PBEsol on rescaled r2SCAN geometries (VASP) run on carbon [Fd-3m], Li interstitial at the (111) intrinsic stacking fault, net charge +1 e (remark: not checked against measurements) finished: E_seg at the most favorable fault site, negative for attraction to the fault = -0.976 eV
r2SCAN+rVV10 on rescaled rev-vdW-DF2 geometries run on single Mg_N substitution 0.8 Å below the N-terminated (10-11) surface of ε-TaN, Mg shifts off the site during geometry optimization (remark: the same calculation in rev-vdW-DF2 missed its lab check on pure metals; reference state: metastable, as a structure with a displaced host atom lies over 1 eV lower) finished: segregation energy E_seg with respect to the same type of site at a depth of 4.8 Å (negative if this site is favoured) = -9.23 eV
RPBE on r2SCAN geometries run on hafnium nitride [Fm-3m], Ge substituting for Hf at the cation-centred (111) coherent twin boundary (remark: not checked against measurements; the reference site may not be converged) finished: E_seg at the site nearest the fault plane, negative for binding = -0.090 eV
PBEsol on r2SCAN geometries run on titanium [P63/mmc], cadmium on the titanium sublattice at the γus configuration for (10-10) slip by 1/3[-12-10] (remark: not checked against measurements) finished: E_seg at the site nearest the fault plane, negative for binding = -0.058 eV, E_seg at the most stable site near the fault, negative for binding = -0.140 eV